Computed values

Crystal & Case & Functional & Remark & Result \\
\hline
gas-phase dissociative ionization e⁻ + MoMe(CO)2 → Mo(CO)2 + CH3⁺ + 2 e⁻ & - & PBE0-D3(BJ)//ωB97X-D3(BJ) & not checked against measurements; a ground state's spin is unsure & Eth (thermochemical, 0 K) 12.52 eV \\
low-density amorphous structure of InGaZnO4 at 5.53 grams per cubic centimetre & O atom (bonded to 1 Ga and 3 Zn; 3.64 Å from the defect) at an O vacancy holding one H (charge +1; as H on metal; the missing O was bonded to 1 Ga and 2 Zn; nearest metals Zn at 2.1 Å, Ga at 2.2 Å, Zn at 2.5 Å, Zn at 3.3 Å and Ga at 3.8 Å) & r2SCAN & not checked against measurements; a learned potential made the glass; includes a lasting rearrangement of the glass; without the cell's charged background, about 0.2 eV higher per unit of positive charge; with the core hole its sign may differ & initial-state O 1s core-level shift (CLS) from the mean O binding energy in the defect-free film 0.48 eV; defect-induced initial-state shift in the O 1s binding energy of the same atom -0.01 eV \\
amorphous Al2O3 with 7.2 OH per nm² & MoO2Br2 adsorbed on a full inhibitor layer of aniline (bound by aniline + OH* → C6H6N* + H2O; 4.5 per nm²), less one molecule per cell,, 1.11 nm² cell & transition-state theory on r2SCAN+rVV10 & not checked against measurements; one patch of a glass that a learned potential made; the slab has a lower form; with estimated vibrations & Arrhenius activation energy Ea,des for desorption of the intact molecule, T = 400 °C 0.75 eV; log10 of the pre-exponential factor for molecular desorption in s⁻¹ at 400 °C 18.0; log10 k_des (k_des in s⁻¹) for desorption of the intact molecule at 250 °C 10.8; log10 k_des (k_des in s⁻¹) for desorption of the intact molecule at 400 °C 12.4 \\
amorphous WO3 with an OH density of 4.1 nm⁻², as a model of native W oxide & reaction O-H* + Hf(OtBu)4 → O-Hf(OtBu)3* + tBuOH (Hf(OtBu)4 = tetrakis(tert-butoxo)hafnium), 1.46 nm² cell & HSE06-D3(BJ)//r2SCAN+rVV10 & not checked against measurements; one patch of a glass that a learned potential made & reaction energy before product desorption, relative to the separated reactants -2.03 eV; E(separated products) − E(separated reactants) -0.92 eV; product desorption energy 1.11 eV \\
the aqueous cleavage of the Si-H bond of SiH(SiH3)2-H (a cluster model of silicon) by water & 3 further explicit waters, in pure water, an alternative to the lowest path found, direct path with no adduct & PBE0-D3(BJ)/SMD//B3LYP-D4 & this method missed its lab check & overall free-energy barrier ΔG‡ (25 °C, largest climb from the reactants or any earlier minimum) 119.0 kJ mol⁻¹ \\
low-cristobalite SiO2 (101) facet carrying trimethylsilyloxy groups at 2.4/nm² and OH at 2.4/nm² & O atom (in C2H4O; bonded to C, and to Si of the surface; accepting an H bond from O) of reacted MeCHO (turned into C3H7O (with CH3 from the slab, on Si)), coverage 0.61 per nm² & PBEsol ΔSCF on r2SCAN+rVV10 geometries & its lab check passed, but had no case like this; one of several forms of this termination; other products may be lower & oxygen 1s ionisation energy referred to the adsorbate-free surface's vacuum level after calibration against a single measured line 537.02 eV; O 1s binding energy shift relative to the substrate peak -0.21 eV \\
amorphous SiCN:H with a hydrogen content of 21 at.% (simulation cell Si46N32C26H28) & reaction Si-C + NH3 → Si-NH2 + H-C of one molecule with one Si-C bond, at one 1.91 Å bond picked as typical, with the attacked Si bonded to 2 N and 2 C, and the leaving C to 4 Si at angles of 98°, 118° and 137° to the bond & transition-state theory on r2SCAN+rVV10 & not checked against measurements; the glass is a bond-switching model; no tunnelling or back reaction & lg A at 25 °C (prefactor A in s⁻¹, incl. ZPVE contribution) 12.7; lg A at 400 °C (prefactor A in s⁻¹, incl. ZPVE contribution) 11.8; lg A at 900 °C (prefactor A in s⁻¹, incl. ZPVE contribution) 11.5 \\
the aqueous oxidation of the Si-C bond of SiF3-CH3 (a cluster model of a low-k organosilicate) by H2O2 with F⁻ & 3 further explicit waters, etchant at 1 mol/L, its parts already together, multistep oxidation & ωB97M-V/C-PCM//B3LYP-D4 & this method missed its lab check; probably too high, as this functional overestimates saddles with a long O-O bond & free energy of activation ΔG_act (25 °C, max. rise from reactants or any prior minimum, even off-path) 139.7 kJ mol⁻¹; common logarithm of the transition-state theory (TST) rate per bond per second with 1 molar pre-associated etchant at 25 °C -11.7 \\